one N atom replacing one O atom in amorphous In-Ga-Zn oxide (In:Ga:Zn atomic ratio 2:3:1), at E_F = E_CBM, against ½N₂ and ½O₂; DD-PBE0 (remark: a learned potential made the glass; not checked against measurements, and a related check on crystals missed); standard deviation over sites of the formation energy (charge +1): 0.54 eV
V_OH defect (one H inside an O vacancy) in a-In-Ga-Sn-O with In:Ga:Sn = 1:1:1, at E_F = E_CBM, against ½O₂ and ½H₂; HISS (remark: a learned potential made the glass; not checked against measurements); standard deviation over sites of the formation energy (charge +1): 0.28 eV
H interstitial in an amorphous In-Nb mixed oxide (In:Nb = 5:1 by moles of metal), E_F − E_CBM = 0, Δμ = 0 with respect to ½H₂; HSE06 (relaxed in HSE06) (remark: a learned potential made the glass; not checked against measurements; single trapped electrons weren't searched, and may be lower in hybrids); standard deviation over sites of the formation energy (charge +1): 0.24 eV; standard deviation over sites of the formation energy (charge -1, counting only the hydride at -1): 0.25 eV
H interstitial in an amorphous In-Ta mixed oxide (In:Ta = 5:1 by moles of metal), E_F − E_CBM = 0, Δμ = 0 with respect to ½H₂; DD-PBE0 (remark: a learned potential made the glass; not checked against measurements; single trapped electrons weren't searched, and may be lower in hybrids; some of its traps are shallow in r2SCAN, and may ionise in a larger cell); standard deviation over sites of the formation energy (charge -1): 0.51 eV
one N atom replacing one O atom in amorphous In-Ga-Zn oxide (In:Ga:Zn atomic ratio 4:1:1), at E_F = E_CBM, against ½N₂ and ½O₂; HSE06 hybrid DFT (remark: a learned potential made the glass; not checked against measurements, and a related check on crystals missed); standard deviation over sites of the formation energy (charge +1): 0.40 eV